crystal & space group & case & functional & E_surf [J m⁻²] \\
\hline
MnP-type cobalt monophosphide (0 0 1) & - & 5.5 Å thin film & MACE-MPA-0 (machine-learned potential) & 1.5 \\
LaSO (1 1 0) & Cmce, no. 64 & 8.0 Å thin film & r2SCAN & 1.0 \\